First-principles data

Q: What does r2SCAN+rVV10 with HSE06 band edges give for the cubic LaMg (111)/orthorhombic SrZnO2 (001) interface (remark: this method failed a lab check: a barrier's change between two metals on one substrate)?
A: The electron barrier is 0.46 eV and the hole barrier is 3.40 eV.

Task: estimate the r2SCAN meta-GGA result for the amorphous HfSiO4/crystalline MoN interface, with 4.5 O/nm² at the interface (remark: a learned potential made the glass; this method failed its lab check).
Answer: effective work function 5.350 eV

Q: What does a dielectric-dependent hybrid + SOC give for the Bi0.5La0.5ScO3/SrHfO3 interface on KTa0.25Sb0.75O3(001) (remark: this method failed a lab check: barrier for electrons)?
A: The electron barrier from the first layer into the second is 1.130 eV.

Q: What does r2SCAN+rVV10 give for a tetragonal Ca4P2O (001)/cubic RuSi (100) stack?
A: The work of separation is 2.27 J/m², the shortest distance across is 2.41 Å and the interface dipole is -1.61 eV.

Task: estimate the r2SCAN+rVV10 result for a rhombohedral LaAlO3 (01-12)/tetragonal SnO (001) stack.
Answer: shortest distance across 2.25 Å

Task: estimate the r2SCAN+rVV10 result for Pmc21 ScAlN2(010) on Fm-3m Ir(100) (remark: an idealized interface; this method failed its lab check).
Answer: inverse interface capacitance with relaxed ions -0.6 m²/F and added equivalent oxide thickness with relaxed ions -0.2 Å

Task: estimate the r2SCAN with hybrid band edges result for amorphous La0.7Al0.3O1.5 on Ge (remark: a learned potential made the glass; this method failed its lab check).
Answer: electron barrier 2.825 eV and hole barrier 2.063 eV

Task: estimate the HSE06 + SOC result for the Zn0.6875Mg0.3125O/ZnO interface on GaN(10−10).
Answer: electron barrier from the first layer into the second -0.390 eV, calculated first layer's gap 3.129 eV and calculated second layer's gap 2.475 eV

Q: What does r2SCAN meta-GGA give for a Ta2B contact on Si (111)?
A: The interface energy is 0.97 J/m².

Q: What does r2SCAN+rVV10 give for a cubic TbMg (100)/rhombohedral TlBiS2 (10-14) stack (remark: this method failed a lab check: work of separation)?
A: The work of separation is 3.67 J/m².

Q: What does r2SCAN meta-GGA give for Ag on CdSe(10-10)?
A: The interface energy is 0.39 J/m².

Q: What does r2SCAN meta-GGA give for N substituting for Si at the NiSi2(110)/Si(110) interface (0.8×10¹⁴ per cm²) (remark: another sort of site lies lower; an idealized interface; this method failed its lab check)?
A: The segregation energy (from the interior of Si) is -1.27 eV, the segregation energy (from the interior of NiSi2) is -1.30 eV and the shift of the electron barrier (doped less clean) is 0.10 eV.

Q: What does r2SCAN+rVV10 give for an orthorhombic ScAlN2 (110) [wurtzite (10-10)]/cubic Lu2Ti2O7 (110) stack?
A: The work of separation is 1.64 J/m², the shortest distance across is 1.81 Å and the interface dipole is 0.10 eV.

Q: What does r2SCAN+rVV10 give for a cubic La (100)/trigonal Pr2O2Se (01-11) stack (remark: this method failed a lab check: work of separation)?
A: The work of separation is 1.15 J/m².

Task: estimate the HSE06 hybrid DFT result for Si(111)/NiSi(101) heterointerface with As atoms occupying Si sites (1.95×10¹⁴ per cm²) (remark: a lone dopant may differ; an idealized interface; the same calculation in r2SCAN failed its lab check).
Answer: electron barrier 0.62 eV and hole barrier 0.54 eV

Task: estimate the r2SCAN with HSE06 band edges result for Er5Si3 on Si(111) (remark: 4f levels left out).
Answer: electron barrier 0.30 eV and hole barrier 0.82 eV